Calculated properties

the MnV2O5 (011) surface [No. 63] was studied in HSE06, as a correction to r2SCAN+rVV10, where its ionisation energy calculated with HSE06 equals 7.51 eV and its HSE06 electron affinity of the most stable surface equals 4.02 eV. Within HSE06, as a correction to r2SCAN+rVV10, the CaInBr3 (010) surface [No. 63] is found to have an ionisation energy calculated with HSE06 of 6.02 eV and a depth of the HSE06 conduction band minimum below the vacuum level of 2.28 eV. The (001) surface of AgHg2GaTe4 [I-42m] was studied in HSE06, as a correction to r2SCAN+rVV10, where its ionisation energy calculated with HSE06 equals 5.12 eV and its HSE06 electron affinity of the most stable surface equals 4.50 eV. the ZnSnF6 (01-12) surface [No. 148] was studied in HSE06, as a correction to r2SCAN+rVV10, where its ionisation energy calculated with HSE06 equals 11.92 eV and its HSE06 electron affinity of the most stable surface equals 5.52 eV. Within HSE06, as a correction to r2SCAN+rVV10, the (010) surface of YO(NO3) [Pcca] is found to have an ionisation energy calculated with HSE06 of 9.03 eV and a depth of the HSE06 conduction band minimum below the vacuum level of 4.45 eV. the Cu2MgSiSe4 (010) surface [No. 31] was studied in HSE06, as a correction to r2SCAN+rVV10, where its ionisation energy calculated with HSE06 equals 5.63 eV and its depth of the HSE06 conduction band minimum below the vacuum level equals 3.48 eV. Within HSE06, as a correction to r2SCAN+rVV10, the ordered Mg0.25Cd0.75Te (110) surface [No. 215] (against: water) is found to have an ionisation energy calculated with HSE06 of 5.93 eV and a depth of the HSE06 conduction band minimum below the vacuum level of 3.94 eV. Within HSE06, as a correction to r2SCAN+rVV10, the stannite Cu2ZnGeS4 (001) surface is found to have an ionisation energy calculated with HSE06 of 5.29 eV and a HSE06 electron affinity of the most stable surface of 3.61 eV.